Computed values

* La<sub>2</sub>O<sub>2</sub>Te (I4/mmm), temperature: 300: HSE06 κ<sub>L</sub> along the highest-κ<sub>L</sub> direction (BTE, HSE06, 300 K) 8.98 W/(m·K), mean lattice contribution to the thermal conductivity at 300 K with all elements monoisotopic (Boltzmann equation, HSE06) 7.43 W/(m·K), relative weight of the four-phonon channel in the scattering of phonons that carry heat, from HSE06-based Boltzmann transport at 300 K 12.4 %, thermal-conductivity-weighted median phonon mean free path at 300 K from HSE06 BTE calculations 22.3 nm, BTE-calculated a-axis lattice thermal conductivity κ<sub>L</sub> at T = 300 K at the HSE06 level 8.98 W/(m·K), phononic thermal conductivity κ<sub>ph</sub> parallel to the crystallographic b axis at 300 K from the BTE at the HSE06 level 8.98 W/(m·K)